Computed values

[r²SCAN] GaAl2P3 (Imm2), (100) surface, 5.8 Å film: calculated band gap = 0.66 eV